Simulation summary

According to r2SCAN, CsRbHf₄Zr₄N₁₀ (P3̄m1, no. 164) has a volume of 18 Å³/atom.